Simulation summary

| compound | space group | theory | remark | enthalpy of formation [eV/atom] | experiment |
|---|---|---|---|---|---|
| InB4PSb4 | I-4 | RPA@r2SCAN | - | 0.2 | - |
| MoSe3Te3Zr2 | #8 | rVV10 | not the ground state | -0.7 | - |
| TlGaCl3F3 | P1 | TM | - | -1.6 | - |
| ordered Hf0.5Ti0.5Zn2 | #47 | HSE06 | - | -0.2 | - |
| H3LiNi | #221 | r2SCAN+rVV10 | - | -0.3 | - |
| GaBPSb | I212121 | MACE-MPA-0 (machine-learned potential) | - | 0.0 | - |
| CNbTi | #59 | PBEsol | - | -0.6 | - |
| AgKO2 | #15 | TM | - | -0.7 | - |
| S2Se4Sn3 | #164 | LDA | doubtful: it includes the strain energy of another functional's geometry | -0.4 | - |
| Al4AsN3 | #25 | TPSS | doubtful: it includes the strain energy of another functional's geometry | -1.0 | - |
| CN2NbW2 | #38 | LAK | doubtful: it includes the strain energy of another functional's geometry | -0.4 | - |
| InLa2MgN | #123 | r2SCAN-L | - | -0.8 | - |
| CoIrW | #44 | r2SCAN | - | -0.1 | - |
| Sr5In | R32 | PBEsol | - | 0.0 | - |
| tin(IV) oxide | #72 | PBEsol | - | -1.4 | SnO2 (tetragonal, P42/mnm): formation enthalpy -580.7 kJ/mol (298 K) |
| NbSe5V | #62 | HSE06 | - | -0.4 | - |
| Cu3RhSc2Si4 | #21 | PBEsol | - | -0.7 | - |
| O4WY | #15 | HSE06 | doubtful: a missing or small moment may come from starting with too little spin, or none | -2.7 | - |
| Br2CaPbTe | #10 | LDA | doubtful: it includes the strain energy of another functional's geometry | -1.4 | - |
| AlCuSnTe4 | #82 | MACE-MPA-0 (machine-learned potential) | - | -0.3 | - |
| Cs3F2H | #164 | HSE06 | doubtful: it includes the strain energy of another functional's geometry | -1.9 | - |
| Ba2CaMgSe6Zn2 | #12 | PBEsol | - | -1.5 | - |
| Au4InLu | #65 | r2SCAN+SOC | - | -0.6 | - |
| CdLi2Se3SiTe | #8 | r2SCAN+D3(BJ) | doubtful: it includes the strain energy of another functional's geometry | -0.9 | - |
| MnPt5 | #65 | r2SCAN+rVV10 | doubtful: it includes the strain energy of another functional's geometry | -0.4 | - |
| BiCs2F5O | #107 | LDA | doubtful: it includes the strain energy of another functional's geometry | -2.4 | - |
| IO2PbSb | #107 | r2SCAN | - | -1.2 | - |
| ZrV3C4 | Pm-3m | PET-OMAD-S (machine-learned potential) | - | -0.5 | - |
| titanium(II) oxide | #187 | vdW-DF2 | - | -2.7 | TiO (NaCl type, Fm-3m): formation enthalpy -517 kJ/mol |
| MgSe4Y2 | #166 | PET-OMAD-S+D3(BJ) (machine-learned potential) | - | -1.4 | - |
| AsBaCa2P | #99 | PBEsol | - | -1.0 | - |
| Mo2CSi | Imm2 | r2SCAN | - | 0.1 | - |